Computed values

With hybrid DFT (HSE06), we obtain for oxygen vacancy in amorphous indium–gallium–zinc oxide (In:Ga:Zn atomic ratio 2:1:3) (162-atom supercell, sample 3) (remark: a learned potential made the glass; not checked against measurements; a lower path may be missing) a long-range migration barrier from the lowest-energy site, charge state +2 of 1.42 eV.
With DFT (r2SCAN), we obtain for Zn substituting for Ru at the I1 intrinsic stacking fault on (0001) in Ru (P63/mmc, hexagonal) (remark: not checked against measurements; the reference site may not be converged) a segregation energy at the site closest to the fault plane (negative = bound) of -0.304 eV.
With LAK on r2SCAN geometries, we obtain for an O atom (bonded to 1 In and 2 Ga at 1.79 to 2.13 Å) in amorphous InGaZnO4 (defect-free, quenched sample 4) (remark: such values missed their lab check; a learned potential made the glass) a NQCC C_Q for ¹⁷O of -4.06 MHz.
With B2GP-PLYP-D3(BJ)//ωB97X-D3(BJ), we obtain for the gas-phase dissociation HfCl4(SMe2) → HfCl3(SMe2) + Cl (remark: not checked against measurements) a BDE(0 K) of 5.20 eV.